Simulation summary

With HSE06, we obtain for Hf6CN5(010) [No. 65] (6.8 Å film) (remark: doubtful: it includes the strain energy of another functional's geometry) a surface energy per unit area of 1.43 J m-2.
With MS-B86bl, we obtain for Ca4Cu [No. 221] (remark: doubtful) a near-Fermi-level density of states (DOS, window half-width ≈ 0.4 eV) of 0.980 states/eV per atom.
With PBEsol+D3(BJ), we obtain for La2OSe2(110) [No. 36] (12.0 Å film) a conduction band minimum below the vacuum level of 3.28 eV.
With HSE06, we obtain for O_i[0] in LaFe3Ge2 [No. 194] (36-atom cell, from the pure elements) (remark: doubtful: it includes the strain energy of another functional's geometry) a defect formation enthalpy ΔH_f of -3.11 eV.